Computed values

compound	system	theory	N↑ − N↓ summed over all Si atoms [electrons]	N↑ − N↓ summed over all Ti atoms [electrons]
Si	interstitial titanium atom, +2 charge state, spin-1, near-C_3v symmetry	DD-PBE0 on HSE06 geometries	0.87	1.14